Simulation summary

When an Mg atom occupying an Ta site in amorphous Ir45Ta55 (averaged over the different sites) is calculated with PBEsol on r2SCAN geometries (remark: not checked against measurements; a learned potential made the glass; only 2 sites gave a value), the E_sub with μ_Mg and μ_Ta set to the bulk elements is 0.93 eV.
When N-terminated ε-TaN(10-11) with one Ta atom 3.3 Å below the surface replaced by Ag is calculated with r2SCAN+rVV10 on rescaled rev-vdW-DF2 geometries (remark: the same calculation in rev-vdW-DF2 missed its lab check on pure metals), the substitution energy of Ag for Ta relative to bulk Ag and bulk Ta is 5.00 eV.
When K on Ni's site in amorphous Ni55W45 (mean over sites) is calculated with RPBE on r2SCAN geometries (remark: not checked against measurements; a learned potential made the glass), the E_sub with μ_K and μ_Ni set to the bulk elements is 6.31 eV.
We ran BEEF-vdW on rescaled rev-vdW-DF2 geometries on P_Si in TiSi(210) (Si/Ti-terminated, site depth 5.0 Å) (lattice constants b < c < a) (remark: the same calculation in rev-vdW-DF2 missed its lab check on pure metals) and found that its formation energy of substitutional P at the Si site relative to PH3(g) − 3/2 H2(g) and Si(s) is -0.62 eV.
When Si/Ti-terminated Ti5Si3(0001) with one Ti atom 3.8 Å below the surface replaced by Sn is calculated with BEEF-vdW on rescaled rev-vdW-DF2 geometries (remark: the same calculation in rev-vdW-DF2 missed its lab check on pure metals), the formation energy of substitutional Sn on the Ti site (relative to bulk solid α-Sn and Ti) is 2.86 eV.
When an Be atom occupying an Zr site in amorphous Zr41Si11N48 (averaged over the different sites) is calculated with r²SCAN (remark: not checked against measurements; a learned potential made the glass), the E_sub with μ_Be and μ_Zr set to the bulk elements is 2.00 eV.
When one I_Si substitutional defect in the outermost atomic plane of the h-MoSi2(10-11) surface with Si termination (structural relaxation displaces iodine from the site) is calculated with RPBE on rescaled rev-vdW-DF2 geometries (remark: the same calculation in rev-vdW-DF2 missed its lab check on pure metals), the substitution energy of I for Si (I referenced to gas-phase HI minus ½ H2, Si to solid Si) is -0.25 eV and the solute segregation energy (zero at the corresponding site 4.5 Å deep, negative where this site is more stable) is -5.26 eV.
When an Pd atom occupying an Ta site in amorphous Cu50Ta50 (averaged over the different sites) is calculated with RPBE on r2SCAN geometries (remark: not checked against measurements; a learned potential made the glass; only 2 sites gave a value), the E_sub with μ_Pd and μ_Ta set to the bulk elements is -0.40 eV.
We ran PBEsol on r2SCAN geometries on an Pd atom occupying an Ta site in amorphous Ru37Ta37N26 (averaged over the different sites) (remark: not checked against measurements; a learned potential made the glass; only 2 sites gave a value) and found that its E_sub with μ_Pd and μ_Ta set to the bulk elements is 2.04 eV.
We ran RPBE on rescaled rev-vdW-DF2 geometries on Mg_Ni in NiSi(010) (Ni/Si-terminated, site depth 0.1 Å) (lattice parameters b < a < c) (remark: the same calculation in rev-vdW-DF2 missed its lab check on pure metals; metastable, as a structure with a displaced host atom lies lower) and found that its E_f(Mg_Ni) vs. solid Mg and FM bulk Ni is 0.26 eV and its solute segregation energy (zero at the corresponding site 5.0 Å deep, negative where this site is more stable) is -2.20 eV.
When Sc substituting for one Mo atom 0.7 Å beneath the stepped Mo(321) surface is calculated with rev-vdW-DF2 (remark: this method missed its lab check on pure metals), the substitution energy of Sc for Mo relative to bulk Sc and bulk Mo is -1.15 eV and the solute segregation energy (zero at the corresponding site 4.0 Å deep, negative where this site is more stable) is -0.97 eV.
When Nb in place of one W atom 1.2 Å below the Si-terminated tetragonal WSi2(112) surface is calculated with rev-vdW-DF2 (remark: this method missed its lab check on pure metals), the substitution energy of Nb for W relative to bulk Nb and bulk W is -0.55 eV and the solute segregation energy (zero at the corresponding site 5.1 Å deep, negative where this site is more stable) is -0.21 eV.
We ran PBEsol on r2SCAN geometries on an Li atom occupying an Cu site in amorphous Cu50Zr50 (averaged over the different sites) (remark: not checked against measurements; a learned potential made the glass) and found that its E_sub with μ_Li and μ_Cu set to the bulk elements is 1.05 eV.
We ran rev-vdW-DF2 on Zr in place of one Ru atom 0.3 Å below the Ru(10-11) surface (remark: this method missed its lab check on pure metals) and found that its substitution energy of Zr for Ru relative to bulk Zr and bulk Ru is -1.51 eV and its solute segregation energy (zero at the corresponding site 4.4 Å deep, negative where this site is more stable) is -1.09 eV.
We ran r2SCAN+rVV10 on rescaled rev-vdW-DF2 geometries on Rh substituting for one Si atom at a depth of 2.8 Å in Si/Ti-terminated C54-TiSi2(131) (shortest axis a, longest axis c) (remark: the same calculation in rev-vdW-DF2 missed its lab check on pure metals) and found that its substitution energy of Rh for Si relative to bulk Rh and bulk Si is 0.41 eV and its solute segregation energy (zero at the corresponding site 4.6 Å deep, negative where this site is more stable) is -0.64 eV.
We ran rev-vdW-DF2 on Zr substituting for one Rh atom 0.7 Å beneath the stepped Rh(211) surface (remark: this method missed its lab check on pure metals) and found that its substitution energy of Zr for Rh relative to bulk Zr and bulk Rh is -2.78 eV and its solute segregation energy (zero at the corresponding site 4.5 Å deep, negative where this site is more stable) is -0.82 eV.